DFT results

A Se self-interstitial in tetragonal MgCdSe2 (magnesium cadmium selenide) in P-4m2 was studied in r2SCAN+rVV10 with HSE06 band edges, where its number of unpaired electrons (q = +1) equals 1 and its number of unpaired electrons (q = 0) equals 0.00. Within r2SCAN+rVV10 with HSE06 band edges, a vacancy on the Te sublattice in tetragonal Ca3SnTe4 (calcium tin telluride) in P4/mmm (1d site at (0.5, 0.5, 0.5)) is found to have a number of unpaired electrons (q = +2) of 0.00, a number of unpaired electrons (q = +1) of 1, a number of unpaired electrons (q = 0) of 0.00, a number of unpaired electrons (q = -1) of 1 and a number of unpaired electrons (q = -2) of 0.00. Within r2SCAN with HSE06 band edges, a vacancy on the Zn sublattice in rhombohedral Zn2SeS in R3m (3a (0, 0, 0.49)) is found to have a number of unpaired electrons (q = -1) of 1 and a number of unpaired electrons (q = -2) of 0.00. Within r2SCAN with HSE06 band edges, substitutional Ti on the Nb site in orthorhombic KNb3O8 (potassium niobium oxide) in Cmcm (4c site (0, 0.76, 0.25)) is found to have a number of unpaired electrons (q = +2) of 1, a number of unpaired electrons (q = +1) of 0.00 and a number of unpaired electrons (q = -1) of 0.00. Within r2SCAN with HSE06 band edges, Zn vacancy in ZnPdF6 in R-3 (remark: further charges may be stable) is found to have a number of unpaired electrons (q = 0) of 2, a number of unpaired electrons (q = -1) of 1 and a number of unpaired electrons (q = -2) of 0.00. Within r2SCAN with HSE06 band edges, substitutional Cr on the Sn site in monoclinic Li2ZnSnSe4 (lithium zinc tin selenide) in Pc is found to have a number of unpaired electrons (q = +1) of 1, a number of unpaired electrons (q = 0) of 2 and a number of unpaired electrons (q = -1) of 3. A vacancy on the O sublattice in orthorhombic CaNb2O4 (calcium niobium oxide) in Pbcm (4d site at (0.49, 0.64, 0.25)) was studied in r2SCAN with HSE06 band edges, where its number of unpaired electrons (q = 0) equals 0.00, its number of unpaired electrons (q = -1) equals 1 and its number of unpaired electrons (q = -2) equals 0.00. Within r2SCAN+rVV10 with HSE06 band edges, a Cd self-interstitial in rhombohedral Cd4ZnTe5 (cadmium zinc telluride) in R3m is found to have a number of unpaired electrons (q = +2) of 0.00, a number of unpaired electrons (q = +1) of 1 and a number of unpaired electrons (q = 0) of 0.00. Within r2SCAN with HSE06 band edges, a S antisite on the Sn site in cubic SnS2 (tin sulfide) in Fd-3m (remark: further charges may be stable) is found to have a number of unpaired electrons (q = +1) of 1 and a number of unpaired electrons (q = 0) of 0.00. Within r2SCAN with HSE06 band edges, a vacancy on the Ga sublattice in tetragonal FeGa3 intermetallic in P4_2/mnm (4c site (0, 0.5, 0)) is found to have a number of unpaired electrons (q = +3) of 6 and a number of unpaired electrons (q = +2) of 5. Substitutional B on the Ge site in monoclinic Ba2GaGeN in P2_1/m was studied in r2SCAN+rVV10 with HSE06 band edges, where its number of unpaired electrons (q = 0) equals 1 and its number of unpaired electrons (q = -1) equals 0.00. Y on Th's site in BaThBr6 in Pmma was studied in r2SCAN+rVV10 with HSE06 band edges (remark: further charges may be stable), where its number of unpaired electrons (q = 0) equals 1 and its number of unpaired electrons (q = -1) equals 0.00.